Simulation summary

Within DFT-LDA, GaAlN2 (P3m1) (P3m1 order with 50% unlike pairs) (remark: doubtful: it includes the strain energy of another functional's geometry) is found to have a total energy with respect to the P3m1 configuration with 17% unlike-atom pairs of 1.778 meV/atom.
Within DFT (PBEsol), ordered Mg$_{0.5}$Zn$_{0.5}$O (P3m1, No. 156) (P3m1 ordered phase, 33% dissimilar pairs) is found to have a total energy with respect to the P3m1 configuration with 17% unlike-atom pairs of -3.959 meV/atom.
Ga2AlSb3 (P3m1) (P3m1 order with 33% unlike pairs) was studied in DFT (PBE) (remark: doubtful: the k-mesh, or the interpolation on it, may be too coarse), where its total energy with respect to the P3m1 configuration with 17% unlike-atom pairs equals 0.463 meV/atom.